Within r²SCAN, the (11-20) surface of IrRhCoNi (R3m) (6.6 Å film) is found to have a magnetic moment of 1.0 μB/atom.